Computed values

Within HSE06, hexagonal CsIrS2 (space group No. 194) is found to have a theoretical minimum direct band gap of 2.383 eV, a harmonic average of the effective mass of holes over crystal directions of 0.797 m0, an isotropic shear modulus μ (Hill approximation) of 44.34 GPa, an E<sub>Hill</sub> of 111.4 GPa, a c<sub>11</sub> of 172.7 GPa and a c<sub>12</sub> of 56.84 GPa.

Cr<sub>2</sub>Ni<sub>2</sub>C (space group #166) was studied in MACE-MPA-0 (machine-learned potential), where its c<sub>44</sub> equals 72.91 GPa, its Poisson's ratio (Hill) equals 0.338, its polycrystalline longitudinal sound velocity equals 5.933 km/s, its aggregate shear-wave velocity V<sub>S</sub> equals 2.933 km/s and its Debye temperature (elastic) equals 450.1 K.

C11b Cr<sub>2</sub>Al (space group #139) (uniaxial strain ε = +1% along [001]) was studied in r²SCAN, where its a-axis length equals 2.922 Å, its unit-cell parameter c equals 8.724 Å, its crystallographic density D<sub>x</sub> equals 5.840 g cm⁻³, its mean nearest-neighbour distance equals 2.444 Å, its shortest Al–neighbor distance in the first coordination shell equals 2.624 Å and its maximum distance from Al to its first-shell neighbors equals 2.922 Å. Experimentally, unstrained Cr2Al (C11b, I4/mmm) has a = 3.005, c = 8.649 Å. Experimentally, unstrained Cr2Al (I4/mmm) has a density of 5.633 g/cm³ (X-ray).

Ti<sub>4</sub>Co<sub>2</sub>AgIn<sub>4</sub> (space group #10) (-2.4% (001) biaxial strain) was studied in r²SCAN, where its atomic volume equals 17.1 Å³ per atom.